Simulation summary

Crystal; Space group; Theory; ε(0)
CuBe2GaTe4; I-42m; HSE06; 10